Simulation summary

AgZnCr4Se8 (F-43m), neutral Cr vacancy, Cr-rich by DFT-r2SCAN → formation energy 4.24 eV
InGeTe3 (P-31m), F(Te) defect, at the allowed chemical potentials that minimize its formation energy by r2SCAN+rVV10 with HSE06 band edges → formation energy with Fermi level in mid gap 0.92 eV
Ag2CdO4 (I4_1/a), Li(Cd) defect by DFT-HSE06 (remark: further charges may be stable) → transition level above valence band (+1/-1) 0.64 eV, transition level below conduction band (+1/-1) 1.51 eV
MgO (Fm-3m), Zr on Mg's site by r2SCAN with HSE06 band edges → transition level above valence band (+2/+1) 4.95 eV, transition level below conduction band (+2/+1) 1.59 eV, transition level above valence band (+1/0) 5.89 eV, transition level below conduction band (+1/0) 0.65 eV
SnHPO4 (P21/c), S on O's site, site 4e at 0.49 0.08 0.77 by r2SCAN+rVV10 with HSE06 band edges → transition level above valence band (+1/0) 1.40 eV, transition level below conduction band (+1/0) 3.05 eV
KCdSb (P4/nmm), self-trapped electron by r2SCAN+rVV10 (remark: no self-trapped carrier was found) → trapping energy 0.00 eV
Eu2Co12P7 (P-6), (10-10) facet, CoP termination above Co by DFT-r2SCAN → work function 4.52 eV
CuGa2AsSe2 (I-4m2), Ga(Cu) defect by DFT-HSE06 → transition level above valence band (+2/+1) 0.85 eV, transition level below conduction band (+2/+1) 0.03 eV, transition level above valence band (+1/0) 0.89 eV, transition level below conduction band (+1/0) 0.00 eV
ordered Ga1.5Al0.5O3 (R-3), (01-12) facet, 2 O termination above 2 Ga by DFT-r2SCAN → surface energy 1.83 J/m2
Ca2Ni0.25Co0.75WO6 (P2_1/c), random alloy by r2SCAN+U → mean sizes of spin moments in atomic spheres (Co) 2.61 μB, mean sizes of spin moments in atomic spheres (Ni) 1.71 μB
barite-type barium tetrafluoroberyllate, (001) facet, F termination above F and Ba by DFT-r2SCAN → filled surface states above valence top 0.35 eV, tensile surface stress averaged over directions 0.5 N/m
beta-lithium phosphate, V(Li) defect, Wyck. 2a, frac. coords. 0 0.16 0 by r2SCAN with HSE06 band edges (remark: further charges may be stable) → transition level above valence band (0/-1) 2.13 eV, transition level below conduction band (0/-1) 5.88 eV
gamma′-Ni3Al (Pm-3m), (110) surface, ending in half a plane of Ni over NiAl by DFT-r2SCAN → moment within spheres of topmost atoms (Ni) 0.47 μB
monoclinic gallium oxide, V(Ga)–H(i) by DFT-HSE06 (remark: v_Ga–H_i(+2) can rearrange into a lower defect; the host may rearrange around v_Ga–H_i(+2); v_Ga–H_i can rearrange into a lower defect; v_Ga(+1) can rearrange into a lower defect; the host may rearrange around v_Ga(+1); v_Ga can rearrange into a lower defect) → binding energy (positive if they attract) (v_Ga(+1) + H_i(+1) → v_Ga–H_i(+2)) 1.16 eV
CaCu3Ru4O12 (calcium copper ruthenate) (Im-3), (110) facet, 2 O termination above O by DFT-r2SCAN → mean surface energy 1.51 J/m², mean tensile surface stress averaged over directions 1.2 N/m
Zn3Ta2O8 (C2/c), (11-1) facet, 2 O termination above Zn and ZnTaO by DFT-r2SCAN → outer atoms move out from slab middle (O) -0.03 Å
BaAu3Ge (P4/nmm), dilute As solute by DFT-r2SCAN (remark: it replaces Au) → heat of solution at saturation 0.27 eV, change of volume -0.3 Å³ per solute atom
CaAl2O4 (P21/c), Al on Ca's site, site 4e at 0.0 0.21 0.13 by r2SCAN with HSE06 band edges → unpaired electrons (charge +1) 0.00, unpaired electrons (charge 0) 1, unpaired electrons (charge -1) 0.00
ordered TiGe0.25Si1.75 (I2_12_12_1), (011) facet, TiSi2 termination above TiSi2 and TiGeSi and, on the other side, TiSi2 termination above TiGeSi by DFT-r2SCAN → mean surface energy 1.97 J/m², mean tensile surface stress averaged over directions 1.7 N/m
ZnAs2O4 (zinc metaarsenite) (P2_1/c), Se(As) defect, Wyckoff position 4e at (0.49, 0.72, 0.91) by r2SCAN+rVV10 with HSE06 band edges (remark: further charges may be stable) → transition level above valence band (+1/-1) 2.80 eV, transition level below conduction band (+1/-1) 2.05 eV
Rb2Hg2SnTe4 (C2/m) by r2SCAN+rVV10 with HSE06 band edges → n type limit below conduction band 0.36 eV
SrMgF4 (strontium magnesium fluoride) (Cmcm), (010) facet, 2 F termination above Sr, from the bulk band edges by DFT-HSE06 → electron affinity 1.66 eV
Y4GeO8 (Pnma), Mg(Y) defect, 8d: 0.1, 0.01, 0.53 by r2SCAN with HSE06 band edges → zero phonon line (electron capture at charge 0) 3.94 eV, relaxation energy (electron capture at charge 0) 1.61 eV, mean phonon energy (electron capture at charge 0) 54 meV, lower bound on the Huang Rhys factor (electron capture at charge 0) 29.9, classical barrier to nonradiative capture (electron capture at charge 0) 0.84 eV, emission peak if radiative (electron capture at charge 0) 2.33 eV
Fe6GaGe (P4/mmm), (100) surface, ending in 4 Fe over Fe2GaGe and, on the other side, ending in Fe2GaGe over 4 Fe by DFT-r2SCAN → mean surface energy 2.15 J/m², mean tensile surface stress averaged over directions 2.6 N/m